Calculations on Co2PtCu2Al5 [P4mm] with DFT-PBEsol yield a DOS near EF (about ±0.4 eV) of 0.395 states/eV per atom, a spin polarisation in the vicinity of the Fermi level of 2.05 % and a maximum atom-resolved spin moment of 0.408 μB. With revTPSS, we obtain for the (100) surface of Al2AsSb [P-4m2] (10.6 Å film) (remark: doubtful: it includes the strain energy of another functional's geometry) a surface energy per unit area of 0.63 J/m2. With DFT-PBE, we obtain for Zr3MoN4 [P-6m2] a DOS near EF (about ±0.2 eV) of 0.580 states/eV per atom, an isotropic shear modulus μ (Hill approximation) of 88.55 GPa, a VRH-averaged elastic modulus E of 238.8 GPa, a c11 of 377.6 GPa, a c12 of 231.1 GPa and a c13 of 167.9 GPa. With DFT-PBE, we obtain for the (11-20) surface of α-LiAlO2 [R-3m] (8.4 Å film) a surface energy per unit area of 1.96 J/m2.